Decohesion at a (111) layer of platinum atoms substituting for copper in cubic Cu (copper) (space group Fm-3m) (4.52 Pt atoms/nm² (1 per 4 primitive surface cells), charge-neutral supercell, cleaved between atomic layers 2.06 Å apart) was studied in r2SCAN+rVV10 on r2SCAN geometries (remark: the same calculation in r2SCAN missed its lab check), where its segregation energy per Pt atom from the bulk to the relaxed fracture surface (negative for an embrittler) equals -0.08 eV and its relative change in relaxed work of separation with respect to the pure crystal equals -1.5 %. Decohesion at a (111) layer of platinum atoms substituting for aluminum in cubic Al (aluminium) (space group Fm-3m) (3.63 Pt atoms/nm² (1 per 4 primitive surface cells), charge-neutral supercell, cleaved between atomic layers 2.30 Å apart) was studied in PBEsol on rescaled r2SCAN geometries (remark: the same calculation in r2SCAN missed its lab check), where its segregation energy per Pt atom from the bulk to the relaxed fracture surface (negative for an embrittler) equals 0.07 eV and its relative change in relaxed work of separation with respect to the pure crystal equals 1.9 %.